HSE06 ΔSCF on r2SCAN geometries gives F on the O site neighboring Ba on the Hf site in monoclinic HfO$_{2}$ (No. 14) (charge -3, on the O site with 3 Hf at 2.04 to 2.14 Å, atom: Ba with 8 O at 2.37 to 3.33 Å and 1 F at 2.51 Å, part of the defect) (remark: such values missed their lab check, which had only other elements) a ΔE$_{B}$(Ba 3d) relative to Ba_Hf (q = -2) of 0.06 eV.